At the HSE06 on r2SCAN+rVV10 geometries level, polar orthorhombic (Pca21) Hf0.5Zr0.5O2 with Y on 6.25% of the cation sites and compensating vacancies on 1.56% of the O sites ((111) film, +3% biaxial strain, Hf15Zr15Y2O63 SQS cell, homogeneous polarization switching via the tetragonal phase) (remark: not checked against measurements; the tetragonal structure is distorted) shows a switching barrier Eb of 15.7 meV per formula unit.

At the r2SCAN+rVV10 level, wurtzite AlN alloyed with Mg and Hf at 25% and 25% of the cation sites, respectively (0 GPa, one Al24Mg12Hf12N48 quasirandom supercell, lowest of the unconstrained ferroelectric switching paths found, 48 formula units) (remark: not checked against measurements) shows a switching barrier Eb of 28.8 meV per formula unit.

At the r2SCAN+rVV10 level, Y–Gd co-doped polar o-phase Hf0.5Zr0.5O2 (Pca2_1) with Y on 6.25% and Gd on 6.25% of cation sites, compensated by vacancies on 3.12% of O sites (0 GPa, one Hf14Zr14Y2Gd2O62 quasirandom supercell, lowest of the unconstrained ferroelectric switching paths found, 32 formula units) (remark: not checked against measurements) shows a switching barrier Eb of 63.6 meV per formula unit.

According to PBEsol, polar orthorhombic (Pca21) HfO2 with Ba on 3.12% of the cation sites and compensating vacancies on 1.56% of the O sites ((001) film, +2% biaxial strain, Hf31BaO63 SQS cell, homogeneous polarization switching via the tetragonal phase) (remark: not checked against measurements; the tetragonal structure is no minimum here, so the path may pass by others) has a switching barrier Eb of 60.6 meV per formula unit, an end-point energy difference of the switching path (final minus initial) at fixed dopant arrangement of 36.1 meV per formula unit and a spontaneous polarization Ps (half the switched charge along c) of 41.9 μC/cm2.

According to r2SCAN+rVV10, wurtzite Ga0.75Sc0.25N with compensating vacancies on 2.08% of the cation sites and compensating vacancies on 2.08% of the N sites (stress-free, one quasi-random Ga35Sc12N47 cell, lowest unconstrained path found for polarization reversal in 48 formula units) (remark: not checked against measurements) has a switching barrier Eb of 88.2 meV per formula unit.

At the r2SCAN+rVV10 level, Hf0.5Zr0.5O2, polar orthorhombic phase (Pca21) ((111) film, +2% biaxial strain, one Hf16Zr16O64 SQS, lowest-barrier unconstrained switching path found, 32 f.u.) (remark: not checked against measurements; the saddle is unconfirmed) shows a switching barrier Eb of 8.8 meV per formula unit.

According to r2SCAN+rVV10, polar orthorhombic (Pca21) Hf0.5Zr0.5O2 with Gd on 6.25% of the cation sites and compensating vacancies on 1.56% of the O sites ((001) film at 0% biaxial strain, one quasi-random Hf15Zr15Gd2O63 cell, uniform polarization reversal with oxygen crossing the cation planes, through Pbcm) (remark: not checked against measurements) has a switching barrier Eb of 145.3 meV per formula unit, an end-point energy difference of the switching path (final minus initial) at fixed dopant arrangement of 3.9 meV per formula unit and a spontaneous polarization Ps (half the switched charge along c) of 66.2 μC/cm2.

At the PBEsol level, polar orthorhombic (Pca21) ZrO2 with Co on 6.25% of the cation sites and compensating vacancies on 3.12% of the O sites (stress-free, one quasi-random Zr30Co2O62 cell, uniform polarization reversal with oxygen crossing the cation planes, through Pbcm) (remark: not checked against measurements) shows a switching barrier Eb of 118.5 meV per formula unit, an end-point energy difference of the switching path (final minus initial) at fixed dopant arrangement of 0.2 meV per formula unit and a spontaneous polarization Ps (half the switched charge along c) of 65.2 μC/cm2.

According to HSE06 on r2SCAN+rVV10 geometries, wurtzite ZnO doped with 16.7% Be on the cation sites (0 GPa, one Zn40Be8O48 quasirandom supercell, lowest of the unconstrained ferroelectric switching paths found, 48 formula units) (remark: not checked against measurements) has a switching barrier Eb of 45.7 meV per formula unit.

According to LDA, polar orthorhombic (Pca21) ZrO2 with Y on 6.25% of the cation sites and compensating vacancies on 1.56% of the O sites ((001) film at 0% biaxial strain, one quasi-random Zr30Y2O63 cell, uniform polarization reversal with the polar and spacer layers swapping roles) (remark: not checked against measurements) has a switching barrier Eb of 31.1 meV per formula unit, an end-point energy difference of the switching path (final minus initial) at fixed dopant arrangement of 17.7 meV per formula unit and a spontaneous polarization Ps (half the switched charge along c) of 49.9 μC/cm2.

At the PBEsol level, wurtzite AlN doped with 33.3% Lu on the cation sites ((0001) layer under equibiaxial strain of 0%, one Al32Lu16N48 special quasi-random cell, domain-wall-free polarity inversion through the h-BN-like layered structure) (remark: not checked against measurements) shows a switching barrier Eb of 279.7 meV per formula unit, an end-point energy difference of the switching path (final minus initial) at fixed dopant arrangement of 1.8 meV per formula unit and a spontaneous polarization Ps (half the switched charge along c) of 108.0 μC/cm2.

At the LDA level, HfO2, polar orthorhombic phase (Pca21) ((101) film, -1% biaxial strain, homogeneous switching with exchange of the polar and spacer layers) (remark: not checked against measurements) shows a switching barrier Eb of 83.5 meV per formula unit and a spontaneous polarization Ps (half the switched charge along c) of 58.9 μC/cm2.